Simulation summary

Task: estimate the HSE06@PBE result for Hg1 S1 Se1 Zn1 (space group P3m1).
Answer: computed band gap 1.10 eV

In the lab, unstrained InN (P63mc) shows a band gap of 0.7 eV (300 K, direct).
Q: What does PBEsol+D3(BJ) give for wurtzite InN (space group P63mc) (+1.2% shear strain between [0001] and [1-100])?
A: The computed band gap is 0.00 eV.

Experiment gives HfS2 (P-3m1) a band gap of 1.96 eV (n-type).
Q: What does optB88-vdW give for 1T-HfS$_{2}$?
A: The computed band gap is 1.09 eV.

Task: estimate the DFT (r2SCAN) result for Hg2 Mg1 O4 Zn1 (space group Pmmm) (P = 16 GPa).
Answer: computed band gap 0.00 eV

Q: What does DFT (r2SCAN) give for H1 Na1 (space group Fm-3m)?
A: The computed band gap is 4.41 eV.

Task: estimate the rSCAN result for Ge2 Si2 Ta1 V1 (space group C2).
Answer: computed band gap 0.00 eV

Measurements on unstrained BP (zinc blende, F-43m) find a band gap of 2.0 eV.
Q: What does HSE06@PBE give for zinc-blende BP (-3% strain applied along the [110] axis)?
A: The computed band gap is 1.63 eV.

Q: What does DFT (r2SCAN) give for As1 In1 Pt5 (space group P4/mmm) (at the lattice parameters of Pt$_{5}$InSi)?
A: The computed band gap is 0.00 eV.